DFT results

formula & space group & method & result \\
\hline
NbInSn & Fdd2 & r²SCAN & density 8.69 g/cm³; decomposition energy (negative if stable) 89 meV atom⁻¹; E_coh 4.08 eV atom⁻¹; N(E_F) 0.37 per eV per atom \\
DyPtAu & I4mm & r²SCAN & density 15.43 g/cm³; decomposition energy (negative if stable) 70 meV atom⁻¹; N(E_F) 0.38 per eV per atom \\
CuZnGaS3 & P21 & r²SCAN & density 4.31 g/cm³; decomposition energy (negative if stable) 8 meV atom⁻¹; E_coh 3.64 eV atom⁻¹ \\
MnFe7 & Im-3m & r²SCAN & density 7.64 g/cm³; decomposition energy (negative if stable) 64 meV atom⁻¹; E_coh 4.42 eV atom⁻¹; N(E_F) 0.59 per eV per atom \\